Zr₅Ge₃ (space group Pnma, No. 62) by r²SCAN -> crystal density 6.94 g/cm³, ΔE vs. competing phases 46 meV per atom, cohesive energy Ec 5.84 eV per atom, DOS at the Fermi level 0.47 per eV per atom; vs expt.: Zr5Ge3 (Mn5Si3 type, P63/mcm): density 7.29 g/cm³ (x-ray density)
Cu₂La₂Te₃Se (space group P2₁, No. 4) by r2SCAN+rVV10 -> crystal density 6.85 g/cm³, ΔE vs. competing phases 44 meV per atom, cohesive energy Ec 4.65 eV per atom